ωB97M-V/SMD//B3LYP-D4 run on aqueous cleavage of the Hf-O bond of Hf(OH)3-OAl(OH)2(H2O) (a cluster model of doped or mixed HfO2) by HF2⁻, pathway with the entering group first bound to the metal, at 1 M etchant with 3 more explicit waters (remark: this method missed its lab check; the metal has fewer neighbors than in many solids, so may react far more easily than its film; the metal may hold too few waters; ωB97M-V's barriers on metals are below measured ones; forms with a further bridge, which can be much lower, were left out) finished: gas-phase electronic energy component of the Gibbs free energy of activation at 25 °C = 34.9 kJ mol⁻¹, continuum solvation component of the Gibbs free energy barrier at 25 °C = 24.7 kJ mol⁻¹, vibrational zero-point term in the activation Gibbs energy at T = 25 °C = -0.9 kJ mol⁻¹, thermal enthalpy term in the activation free energy at 25 °C = -3.0 kJ mol⁻¹, −TΔS‡ at 25 °C = 5.1 kJ mol⁻¹
ωB97M-V/SMD//B3LYP-D4 run on aqueous cleavage of the Si-Si bond of Si(BH3⁻)(SiH3)(OH)-SiH3 (a cluster model of silicon with boron) by water, +3 explicit H2O, pure H2O, direct, no adduct (remark: this method missed its lab check) finished: gas-phase electronic energy component of the Gibbs free energy of activation at 25 °C = 69.2 kJ mol⁻¹, continuum solvation component of the Gibbs free energy barrier at 25 °C = -5.2 kJ mol⁻¹, vibrational zero-point term in the activation Gibbs energy at T = 25 °C = 2.0 kJ mol⁻¹, thermal enthalpy term in the activation free energy at 25 °C = -0.9 kJ mol⁻¹, −TΔS‡ at 25 °C = 45.1 kJ mol⁻¹
ωB97M-V/SMD//B3LYP-D4 run on the aqueous oxidation of the Ge-H bond of GeH(GeH3)2-H (a cluster model of germanium) by HO2⁻, 4 further explicit waters, etchant at 1 mol/L, one-step oxidation (remark: this method missed its lab check; B3LYP-D4 and ωB97M-V disagree, so the saddle may be misplaced; probably too high, as this functional overestimates saddles with a long O-O bond; ωB97M-V's barriers for Ge and SiGe are far above those from measured etch rates) finished: gas-phase electronic energy component of the Gibbs free energy of activation at 25 °C = 81.5 kJ mol⁻¹, continuum solvation component of the Gibbs free energy barrier at 25 °C = 5.0 kJ mol⁻¹, vibrational zero-point term in the activation Gibbs energy at T = 25 °C = -4.9 kJ mol⁻¹, thermal enthalpy term in the activation free energy at 25 °C = 3.6 kJ mol⁻¹, −TΔS‡ at 25 °C = 46.0 kJ mol⁻¹
ωB97M-V/SMD//B3LYP-D4 run on aqueous Si-O scission with F⁻ as the etching species (Si(OSiH3)2(OCH3)-OSiH3 cluster for SiO2), 3 additional explicit H₂O, etchant at 1 mol L⁻¹, associative reaction path (remark: this method missed its lab check) finished: gas-phase electronic energy component of the Gibbs free energy of activation at 25 °C = -63.8 kJ mol⁻¹, continuum solvation component of the Gibbs free energy barrier at 25 °C = 61.3 kJ mol⁻¹, vibrational zero-point term in the activation Gibbs energy at T = 25 °C = 13.7 kJ mol⁻¹, thermal enthalpy term in the activation free energy at 25 °C = -6.0 kJ mol⁻¹, −TΔS‡ at 25 °C = 73.4 kJ mol⁻¹
ωB97M-V/SMD//B3LYP-D4 run on aqueous Si(OH)3-CH2CH2SiH3 + F⁻ reaction (Si-C cleavage, SiC or SiCO cluster model), 3 additional explicit H₂O, etchant at 1 mol L⁻¹, associative reaction path (remark: this method missed its lab check) finished: gas-phase electronic energy component of the Gibbs free energy of activation at 25 °C = 8.9 kJ mol⁻¹, continuum solvation component of the Gibbs free energy barrier at 25 °C = 90.2 kJ mol⁻¹, vibrational zero-point term in the activation Gibbs energy at T = 25 °C = 5.6 kJ mol⁻¹, thermal enthalpy term in the activation free energy at 25 °C = -5.1 kJ mol⁻¹, −TΔS‡ at 25 °C = 66.7 kJ mol⁻¹
ωB97M-V/SMD//B3LYP-D4 run on Ga(OH)2(H2O)-OZn(OH)(H2O)2 + HCl reaction in water (Ga-O cleavage, cluster model of In, Ga, Zn or Sn oxide, e.g. IGZO, ITO), 1 M pre-complexed etchant, +3 explicit H2O, new metal-ligand bond forms first (remark: this method missed its lab check; the metal has fewer neighbors than in many solids, so may react far more easily than its film; the metal may hold too few waters; ωB97M-V's barriers on metals are below measured ones; forms with a further bridge, which can be much lower, were left out) finished: gas-phase electronic energy component of the Gibbs free energy of activation at 25 °C = 64.3 kJ mol⁻¹, continuum solvation component of the Gibbs free energy barrier at 25 °C = -17.6 kJ mol⁻¹, vibrational zero-point term in the activation Gibbs energy at T = 25 °C = -6.8 kJ mol⁻¹, thermal enthalpy term in the activation free energy at 25 °C = 1.6 kJ mol⁻¹, −TΔS‡ at 25 °C = -3.9 kJ mol⁻¹
ωB97M-V/SMD//B3LYP-D4 run on HfF3-OSi(OH)3 + OH⁻ reaction in water (Hf–O bond breaking, Hf silicate cluster model), 3 extra explicit H2O, [etchant] = 1 M, hydrolysis pathway (remark: this method missed its lab check; rough, as its top isn't a saddle; the metal has fewer neighbors than in many solids, so may react far more easily than its film; the metal may hold too few waters; ωB97M-V's barriers on metals are below measured ones; forms with a further bridge, which can be much lower, were left out) finished: gas-phase electronic energy component of the Gibbs free energy of activation at 25 °C = 54.8 kJ mol⁻¹, continuum solvation component of the Gibbs free energy barrier at 25 °C = 8.7 kJ mol⁻¹, vibrational zero-point term in the activation Gibbs energy at T = 25 °C = -6.0 kJ mol⁻¹, thermal enthalpy term in the activation free energy at 25 °C = -0.3 kJ mol⁻¹, −TΔS‡ at 25 °C = -0.5 kJ mol⁻¹
ωB97M-V/SMD//B3LYP-D4 run on aqueous cleavage of the Si-O bond of Si(OH)2-O in the ring Si(OH)2O(SiH2O)4 (a cluster model of SiO2) by F⁻, 3 additional explicit H₂O, etchant at 1 mol L⁻¹, associative reaction path (remark: this method missed its lab check) finished: gas-phase electronic energy component of the Gibbs free energy of activation at 25 °C = -117.3 kJ mol⁻¹, continuum solvation component of the Gibbs free energy barrier at 25 °C = 90.2 kJ mol⁻¹, vibrational zero-point term in the activation Gibbs energy at T = 25 °C = 15.6 kJ mol⁻¹, thermal enthalpy term in the activation free energy at 25 °C = -6.6 kJ mol⁻¹, −TΔS‡ at 25 °C = 72.3 kJ mol⁻¹
ωB97M-V/SMD//B3LYP-D4 run on the aqueous cleavage of the In-O bond of In(OH)2(H2O)-OIn(OH)2(H2O) (a cluster model of In2O3) by Cl⁻, 3 further explicit waters, etchant at 1 mol/L, a path on which the metal first binds the new group (remark: this method missed its lab check; the metal has fewer neighbors than in many solids, so may react far more easily than its film; the metal may hold too few waters; ωB97M-V's barriers on metals are below measured ones; forms with a further bridge, which can be much lower, were left out) finished: gas-phase electronic energy component of the Gibbs free energy of activation at 25 °C = 69.4 kJ mol⁻¹, continuum solvation component of the Gibbs free energy barrier at 25 °C = -17.1 kJ mol⁻¹, vibrational zero-point term in the activation Gibbs energy at T = 25 °C = -3.1 kJ mol⁻¹, thermal enthalpy term in the activation free energy at 25 °C = -1.0 kJ mol⁻¹, −TΔS‡ at 25 °C = -0.3 kJ mol⁻¹
ωB97M-V/SMD//B3LYP-D4 run on the aqueous cleavage of the Si-O bond of Si(OH)3-OSi(OH)3 (a cluster model of SiO2) by OH⁻, 2 further explicit waters, etchant at 1 mol/L, associative path (remark: this method missed its lab check) finished: gas-phase electronic energy component of the Gibbs free energy of activation at 25 °C = 27.7 kJ mol⁻¹, continuum solvation component of the Gibbs free energy barrier at 25 °C = 16.9 kJ mol⁻¹, vibrational zero-point term in the activation Gibbs energy at T = 25 °C = -4.4 kJ mol⁻¹, thermal enthalpy term in the activation free energy at 25 °C = -3.1 kJ mol⁻¹, −TΔS‡ at 25 °C = 6.9 kJ mol⁻¹
ωB97M-V/SMD//B3LYP-D4 run on hydrolysis of Sn(OH)3–OSn(OH)3 (a cluster mimicking SnO2) at the Sn–O bond promoted by NH3(aq), 3 extra explicit H2O, [etchant] = 1 M, hydrolysis pathway (remark: this method missed its lab check; the metal has fewer neighbors than in many solids, so may react far more easily than its film; the metal may hold too few waters; ωB97M-V's barriers on metals are below measured ones; forms with a further bridge, which can be much lower, were left out) finished: gas-phase electronic energy component of the Gibbs free energy of activation at 25 °C = 12.4 kJ mol⁻¹, continuum solvation component of the Gibbs free energy barrier at 25 °C = 31.9 kJ mol⁻¹, vibrational zero-point term in the activation Gibbs energy at T = 25 °C = -3.2 kJ mol⁻¹, thermal enthalpy term in the activation free energy at 25 °C = -1.9 kJ mol⁻¹, −TΔS‡ at 25 °C = 2.0 kJ mol⁻¹
ωB97M-V/SMD//B3LYP-D4 run on Si(OH)2F-NHSiH3 + HF reaction in water (Si–N bond breaking, silicon nitride cluster model), 3 additional explicit H₂O, etchant at 1 mol L⁻¹, associative reaction path (remark: this method missed its lab check; ωB97M-V's Si-N barriers are far below those from measured etch rates) finished: gas-phase electronic energy component of the Gibbs free energy of activation at 25 °C = 5.4 kJ mol⁻¹, continuum solvation component of the Gibbs free energy barrier at 25 °C = -24.2 kJ mol⁻¹, vibrational zero-point term in the activation Gibbs energy at T = 25 °C = 6.5 kJ mol⁻¹, thermal enthalpy term in the activation free energy at 25 °C = -2.0 kJ mol⁻¹, −TΔS‡ at 25 °C = 55.2 kJ mol⁻¹
ωB97M-V/SMD//B3LYP-D4 run on Si-N bond breaking by HF(aq) together with H3O⁺(aq) in a cluster model of polysilazane or H-rich silicon nitride (SiH2(NH2)-NHSiH3), associative reaction path, 1 M etchant as a preformed complex, 3 added explicit waters (remark: this method missed its lab check; probably overstates the barrier, as another protonated group would leave first; ωB97M-V's Si-N barriers are far below those from measured etch rates) finished: gas-phase electronic energy component of the Gibbs free energy of activation at 25 °C = 25.0 kJ mol⁻¹, continuum solvation component of the Gibbs free energy barrier at 25 °C = 9.8 kJ mol⁻¹, vibrational zero-point term in the activation Gibbs energy at T = 25 °C = -9.5 kJ mol⁻¹, thermal enthalpy term in the activation free energy at 25 °C = 2.1 kJ mol⁻¹, −TΔS‡ at 25 °C = -6.6 kJ mol⁻¹
ωB97M-V/SMD//B3LYP-D4 run on aqueous cleavage of the Si-Si bond of SiH3-SiH3 (a cluster model of silicon) by water (helped by F⁻), 3 additional explicit water molecules, 1 M etchant, direct pathway without adduct formation (remark: this method missed its lab check; rough, as its top isn't a saddle) finished: gas-phase electronic energy component of the Gibbs free energy of activation at 25 °C = 80.9 kJ mol⁻¹, continuum solvation component of the Gibbs free energy barrier at 25 °C = -12.6 kJ mol⁻¹, vibrational zero-point term in the activation Gibbs energy at T = 25 °C = -5.6 kJ mol⁻¹, thermal enthalpy term in the activation free energy at 25 °C = 4.3 kJ mol⁻¹, −TΔS‡ at 25 °C = 35.3 kJ mol⁻¹
ωB97M-V/SMD//B3LYP-D4 run on aqueous cleavage of the Zn-O bond of Zn(OH)(H2O)2-OZn(OH)(H2O)2 (a cluster model of an oxide of In, Ga, Zn or Sn, such as IGZO or ITO) by HO2⁻ (keeping its O-O bond), pathway with the entering group first bound to the metal, at 1 M etchant with 3 more explicit waters (remark: this method missed its lab check; the metal has fewer neighbors than in many solids, so may react far more easily than its film; the metal may hold too few waters; ωB97M-V's barriers on metals are below measured ones; forms with a further bridge, which can be much lower, were left out) finished: gas-phase electronic energy component of the Gibbs free energy of activation at 25 °C = 65.7 kJ mol⁻¹, continuum solvation component of the Gibbs free energy barrier at 25 °C = -34.1 kJ mol⁻¹, vibrational zero-point term in the activation Gibbs energy at T = 25 °C = -7.2 kJ mol⁻¹, thermal enthalpy term in the activation free energy at 25 °C = 0.1 kJ mol⁻¹, −TΔS‡ at 25 °C = -0.9 kJ mol⁻¹
ωB97M-V/SMD//B3LYP-D4 run on Si(NH2)2(OH)-N(SiH3)2 + HF reaction in water (Si–N bond breaking, silicon nitride cluster model), 3 additional explicit H₂O, etchant at 1 mol L⁻¹, associative reaction path (remark: this method missed its lab check; probably overstates the barrier, as another protonated group would leave first; another path, with a much lower barrier, may be taken instead; ωB97M-V's Si-N barriers are far below those from measured etch rates) finished: gas-phase electronic energy component of the Gibbs free energy of activation at 25 °C = 82.8 kJ mol⁻¹, continuum solvation component of the Gibbs free energy barrier at 25 °C = -1.9 kJ mol⁻¹, vibrational zero-point term in the activation Gibbs energy at T = 25 °C = -11.2 kJ mol⁻¹, thermal enthalpy term in the activation free energy at 25 °C = -3.9 kJ mol⁻¹, −TΔS‡ at 25 °C = 8.7 kJ mol⁻¹
ωB97M-V/SMD//B3LYP-D4 run on aqueous cleavage of the Si-H bond of SiH(SiH3)2-H (a cluster model of silicon) by HF with H3O⁺, adduct-free direct pathway, 1 M etchant as a preformed complex, 3 added explicit waters (remark: this method missed its lab check) finished: gas-phase electronic energy component of the Gibbs free energy of activation at 25 °C = 74.7 kJ mol⁻¹, continuum solvation component of the Gibbs free energy barrier at 25 °C = -25.4 kJ mol⁻¹, vibrational zero-point term in the activation Gibbs energy at T = 25 °C = 1.2 kJ mol⁻¹, thermal enthalpy term in the activation free energy at 25 °C = 1.0 kJ mol⁻¹, −TΔS‡ at 25 °C = 50.1 kJ mol⁻¹
ωB97M-V/SMD//B3LYP-D4 run on F⁻-mediated hydrolysis of the Si–Ge linkage in the SiGe model compound Si(GeH3)(OH)2-GeH3 under aqueous conditions, 3 additional explicit water molecules, 1 M etchant, direct pathway without adduct formation (remark: this method missed its lab check; ωB97M-V's barriers for Ge and SiGe are far above those from measured etch rates) finished: gas-phase electronic energy component of the Gibbs free energy of activation at 25 °C = -74.8 kJ mol⁻¹, continuum solvation component of the Gibbs free energy barrier at 25 °C = 74.9 kJ mol⁻¹, vibrational zero-point term in the activation Gibbs energy at T = 25 °C = 1.1 kJ mol⁻¹, thermal enthalpy term in the activation free energy at 25 °C = -1.3 kJ mol⁻¹, −TΔS‡ at 25 °C = 58.3 kJ mol⁻¹
ωB97M-V/SMD//B3LYP-D4 run on the aqueous cleavage of the Ge-O bond of Ge(GeH3)3-OH (a cluster model of germanium) by H2O2 (keeping its O-O bond), 3 further explicit waters, etchant at 1 mol/L, associative path (remark: this method missed its lab check) finished: gas-phase electronic energy component of the Gibbs free energy of activation at 25 °C = 17.8 kJ mol⁻¹, continuum solvation component of the Gibbs free energy barrier at 25 °C = 27.8 kJ mol⁻¹, vibrational zero-point term in the activation Gibbs energy at T = 25 °C = -2.0 kJ mol⁻¹, thermal enthalpy term in the activation free energy at 25 °C = -4.7 kJ mol⁻¹, −TΔS‡ at 25 °C = 65.5 kJ mol⁻¹
ωB97M-V/SMD//B3LYP-D4 run on aqueous-phase scission of the zirconium–oxygen bond in ZrF3-OZr(OH)3 (a molecular model for ZrO2) by the OH⁻ ion, 3 extra explicit H2O, [etchant] = 1 M, hydrolysis pathway (remark: this method missed its lab check; the metal has fewer neighbors than in many solids, so may react far more easily than its film; the metal may hold too few waters; ωB97M-V's barriers on metals are below measured ones; forms with a further bridge, which can be much lower, were left out) finished: gas-phase electronic energy component of the Gibbs free energy of activation at 25 °C = 36.0 kJ mol⁻¹, continuum solvation component of the Gibbs free energy barrier at 25 °C = 27.1 kJ mol⁻¹, vibrational zero-point term in the activation Gibbs energy at T = 25 °C = -3.2 kJ mol⁻¹, thermal enthalpy term in the activation free energy at 25 °C = -2.4 kJ mol⁻¹, −TΔS‡ at 25 °C = 4.9 kJ mol⁻¹
ωB97M-V/SMD//B3LYP-D4 run on reaction of the silicon oxynitride model cluster SiF3-OSi(NH2)3 with HF in water to break the Si–O bond, 3 additional explicit H₂O, etchant at 1 mol L⁻¹, associative reaction path (remark: this method missed its lab check) finished: gas-phase electronic energy component of the Gibbs free energy of activation at 25 °C = 108.7 kJ mol⁻¹, continuum solvation component of the Gibbs free energy barrier at 25 °C = -78.0 kJ mol⁻¹, vibrational zero-point term in the activation Gibbs energy at T = 25 °C = -5.5 kJ mol⁻¹, thermal enthalpy term in the activation free energy at 25 °C = -6.8 kJ mol⁻¹, −TΔS‡ at 25 °C = 15.3 kJ mol⁻¹
ωB97M-V/SMD//B3LYP-D4 run on B-O bond-breaking reaction in wet etching of borosilicate glass (modeled as a B(OH)2-OSi(OH)3 cluster) by aqueous H3PO4, 2 additional explicit H₂O, etchant at 1 mol L⁻¹, associative reaction path (remark: this method missed its lab check) finished: gas-phase electronic energy component of the Gibbs free energy of activation at 25 °C = -93.1 kJ mol⁻¹, continuum solvation component of the Gibbs free energy barrier at 25 °C = 79.2 kJ mol⁻¹, vibrational zero-point term in the activation Gibbs energy at T = 25 °C = 9.3 kJ mol⁻¹, thermal enthalpy term in the activation free energy at 25 °C = -3.7 kJ mol⁻¹, −TΔS‡ at 25 °C = 62.5 kJ mol⁻¹
ωB97M-V/SMD//B3LYP-D4 run on ethylenediamine-promoted Si–O bond hydrolysis of the SiO2 cluster model SiF3-OSi(OH)3 in water, 3 additional explicit H₂O, etchant at 1 mol L⁻¹, associative reaction path (remark: this method missed its lab check) finished: gas-phase electronic energy component of the Gibbs free energy of activation at 25 °C = 64.2 kJ mol⁻¹, continuum solvation component of the Gibbs free energy barrier at 25 °C = -22.4 kJ mol⁻¹, vibrational zero-point term in the activation Gibbs energy at T = 25 °C = -4.0 kJ mol⁻¹, thermal enthalpy term in the activation free energy at 25 °C = -0.7 kJ mol⁻¹, −TΔS‡ at 25 °C = 1.8 kJ mol⁻¹
ωB97M-V/SMD//B3LYP-D4 run on aqueous Si–N bond hydrolysis in the silicon nitride model cluster Si(NH2)3-NHSiH3 with assistance from H2PO4⁻, 3 additional explicit H₂O, etchant at 1 mol L⁻¹, associative reaction path (remark: this method missed its lab check; another path, with a much lower barrier, may be taken instead; ωB97M-V's Si-N barriers are far below those from measured etch rates) finished: gas-phase electronic energy component of the Gibbs free energy of activation at 25 °C = 143.6 kJ mol⁻¹, continuum solvation component of the Gibbs free energy barrier at 25 °C = -168.3 kJ mol⁻¹, vibrational zero-point term in the activation Gibbs energy at T = 25 °C = 10.1 kJ mol⁻¹, thermal enthalpy term in the activation free energy at 25 °C = 0.5 kJ mol⁻¹, −TΔS‡ at 25 °C = 49.9 kJ mol⁻¹
ωB97M-V/SMD//B3LYP-D4 run on aqueous Si-Sn scission with F⁻ as the etching species (SiH2(OH)-SnH3 cluster for SiGeSn), 3 additional explicit water molecules, 1 M etchant, direct pathway without adduct formation (remark: this method missed its lab check; a lower path may exist) finished: gas-phase electronic energy component of the Gibbs free energy of activation at 25 °C = -107.4 kJ mol⁻¹, continuum solvation component of the Gibbs free energy barrier at 25 °C = 85.4 kJ mol⁻¹, vibrational zero-point term in the activation Gibbs energy at T = 25 °C = 13.1 kJ mol⁻¹, thermal enthalpy term in the activation free energy at 25 °C = -4.3 kJ mol⁻¹, −TΔS‡ at 25 °C = 61.7 kJ mol⁻¹
ωB97M-V/SMD//B3LYP-D4 run on Si–C bond cleavage by aqueous F⁻ in the low-k organosilicate cluster model Si(OH)F2-CH3, 3 additional explicit H₂O, etchant at 1 mol L⁻¹, associative reaction path (remark: this method missed its lab check) finished: gas-phase electronic energy component of the Gibbs free energy of activation at 25 °C = 40.0 kJ mol⁻¹, continuum solvation component of the Gibbs free energy barrier at 25 °C = 41.4 kJ mol⁻¹, vibrational zero-point term in the activation Gibbs energy at T = 25 °C = 6.0 kJ mol⁻¹, thermal enthalpy term in the activation free energy at 25 °C = -7.2 kJ mol⁻¹, −TΔS‡ at 25 °C = 71.3 kJ mol⁻¹
ωB97M-V/SMD//B3LYP-D4 run on the aqueous cleavage of the Si-O bond of Si(CH3)3-OH (a cluster model of a low-k organosilicate) by HF, 3 further explicit waters, etchant at 1 mol/L, direct path with no adduct (remark: this method missed its lab check) finished: gas-phase electronic energy component of the Gibbs free energy of activation at 25 °C = 231.4 kJ mol⁻¹, continuum solvation component of the Gibbs free energy barrier at 25 °C = -174.8 kJ mol⁻¹, vibrational zero-point term in the activation Gibbs energy at T = 25 °C = 0.5 kJ mol⁻¹, thermal enthalpy term in the activation free energy at 25 °C = 5.8 kJ mol⁻¹, −TΔS‡ at 25 °C = 34.6 kJ mol⁻¹
ωB97M-V/SMD//B3LYP-D4 run on the aqueous cleavage of the Si-O bond of SiF-O at a corner of the cage Si4O6, whose other corners bear H (a cluster model of SiO2) by HF, 3 further explicit waters, etchant at 1 mol/L, associative path (remark: this method missed its lab check) finished: gas-phase electronic energy component of the Gibbs free energy of activation at 25 °C = 10.1 kJ mol⁻¹, continuum solvation component of the Gibbs free energy barrier at 25 °C = -20.7 kJ mol⁻¹, vibrational zero-point term in the activation Gibbs energy at T = 25 °C = -0.4 kJ mol⁻¹, thermal enthalpy term in the activation free energy at 25 °C = 2.8 kJ mol⁻¹, −TΔS‡ at 25 °C = 45.9 kJ mol⁻¹
ωB97M-V/SMD//B3LYP-D4 run on the aqueous cleavage of the Ga-P bond of Ga(OH)2(H2O)-PH2 (a cluster model of GaP) by water, 2 further explicit waters, in pure water, hydrolysis (remark: this method missed its lab check; the metal has fewer neighbors than in many solids, so may react far more easily than its film; the metal may hold too few waters; ωB97M-V's barriers on metals are below measured ones) finished: gas-phase electronic energy component of the Gibbs free energy of activation at 25 °C = 92.9 kJ mol⁻¹, continuum solvation component of the Gibbs free energy barrier at 25 °C = -10.5 kJ mol⁻¹, vibrational zero-point term in the activation Gibbs energy at T = 25 °C = -13.7 kJ mol⁻¹, thermal enthalpy term in the activation free energy at 25 °C = -1.4 kJ mol⁻¹, −TΔS‡ at 25 °C = 3.2 kJ mol⁻¹
ωB97M-V/SMD//B3LYP-D4 run on Si-H scission by H2O (aq., Si(SiH3)(SnH3)(OH)-H cluster for SiGeSn), +3 explicit H2O, pure H2O, direct, no adduct (remark: this method missed its lab check) finished: gas-phase electronic energy component of the Gibbs free energy of activation at 25 °C = 82.8 kJ mol⁻¹, continuum solvation component of the Gibbs free energy barrier at 25 °C = -11.1 kJ mol⁻¹, vibrational zero-point term in the activation Gibbs energy at T = 25 °C = -5.0 kJ mol⁻¹, thermal enthalpy term in the activation free energy at 25 °C = -2.3 kJ mol⁻¹, −TΔS‡ at 25 °C = 48.9 kJ mol⁻¹
ωB97M-V/SMD//B3LYP-D4 run on the aqueous cleavage of the Ti-O bond of TiF3-OTi(OH)3 (a cluster model of TiO2) by acid hydrolysis with H3O⁺, 3 further explicit waters, etchant at 1 mol/L, hydrolysis (remark: this method missed its lab check; probably too high, as the hydronium must stay beside the bond; the metal has fewer neighbors than in many solids, so may react far more easily than its film; the metal may hold too few waters; ωB97M-V's barriers on metals are below measured ones; forms with a further bridge, which can be much lower, were left out) finished: gas-phase electronic energy component of the Gibbs free energy of activation at 25 °C = 107.5 kJ mol⁻¹, continuum solvation component of the Gibbs free energy barrier at 25 °C = -29.6 kJ mol⁻¹, vibrational zero-point term in the activation Gibbs energy at T = 25 °C = -16.2 kJ mol⁻¹, thermal enthalpy term in the activation free energy at 25 °C = 2.2 kJ mol⁻¹, −TΔS‡ at 25 °C = -6.4 kJ mol⁻¹
ωB97M-V/SMD//B3LYP-D4 run on aqueous-phase scission of the aluminum–nitrogen bond in Al(OH)2(H2O)-NHAl(OH)2(H2O) (a molecular model for AlN) by the OH⁻ ion, 3 extra explicit H2O, [etchant] = 1 M, hydrolysis pathway (remark: this method missed its lab check; the metal has fewer neighbors than in many solids, so may react far more easily than its film; the metal may hold too few waters; ωB97M-V's barriers on metals are below measured ones; forms with a further bridge, which can be much lower, were left out) finished: gas-phase electronic energy component of the Gibbs free energy of activation at 25 °C = 24.0 kJ mol⁻¹, continuum solvation component of the Gibbs free energy barrier at 25 °C = 30.6 kJ mol⁻¹, vibrational zero-point term in the activation Gibbs energy at T = 25 °C = -7.8 kJ mol⁻¹, thermal enthalpy term in the activation free energy at 25 °C = -1.8 kJ mol⁻¹, −TΔS‡ at 25 °C = 4.6 kJ mol⁻¹